slab model of the monoclinic ZrO₂ (001) surface (P21/c, free-standing, 6 cation layers), 2×1 cell, bare, 1 Ce_Zr per 54 Å² cell, dopants in the second cation layer / r2SCAN+rVV10 (remark: not checked against measurements) / ECN_av(Ce) 6.7 / average bond length d_avg at the Ce site 2.301 Å / average Bader charge of Ce 2.38 e / avg. bond-vector change (far from dopants) 0.03 Å